First-principles data

When NaAgCl$_2$ (space group #123) (1:1 superlattice) is calculated with PBE0@PBE, the calculated band gap is 3.6 eV.
We ran PBE on Cd$_2$ZnSe$_2$Te (space group #44) and found that its density is 5.370 g/cm³, its mean distance to the nearest neighbour is 2.636 Å, its lattice constant a is 4.354 Å, its lattice constant b is 4.388 Å, its lattice constant c is 18.64 Å and its mean distance from Se to its 4 nearest neighbours is 2.653 Å.
We ran r²SCAN on BaSrZr$_2$O$_6$ (space group #123) (remark: doubtful: it includes the strain energy of another functional's geometry) and found that its formation energy is -3.6 eV/atom.
We ran r²SCAN on Os (space group P63/mmc) and found that its density of states within about 0.4 eV of the Fermi level is 0.583 states/eV per atom, its Drude plasma energy (mean over directions) is 8.618 eV, its Drude plasma energy (in the basal plane) is 8.101 eV, its Drude plasma energy (along c) is 9.567 eV, its resistivity times mean free path, ρλ (mean over directions) is 5.565 10⁻¹⁶ Ω m² and its resistivity times mean free path, ρλ (in the basal plane) is 6.475 10⁻¹⁶ Ω m².